Computed values

Task: estimate the the study of adsorption in HSE06+D4 (starting from r2SCAN's structures) result for the Ga₂Zr (100) surface (space group Cmmm).
Answer: energy of adsorption of hydrogen from D4-corrected HSE06 -0.14 eV, energy of adsorption of nitrogen from D4-corrected HSE06 -0.81 eV and HSE06+D4 adsorption energy difference (H minus N) 0.67 eV

Q: What does the study of adsorption in HSE06+D4 (starting from r2SCAN's structures) give for the CHf₃N₄Sc₂ (010) surface (space group Cmcm)?
A: The energy of adsorption of hydrogen from D4-corrected HSE06 is 0.16 eV.

Task: estimate the the study of adsorption in HSE06+D4 (starting from r2SCAN's structures) result for the BNi (112) surface (space group I4₁/amd).
Answer: energy of adsorption of hydrogen from D4-corrected HSE06 -0.46 eV, HSE06-D4 adsorption energy of CO -1.39 eV and HSE06-D4 adsorption energy of H relative to that of CO 0.94 eV

Q: What does the study of adsorption in HSE06+D4 (starting from r2SCAN's structures) give for the LaPSrTe (112̄0) surface (space group R3m) (remark: at this coverage)?
A: The energy of adsorption of hydrogen from D4-corrected HSE06 is 0.29 eV.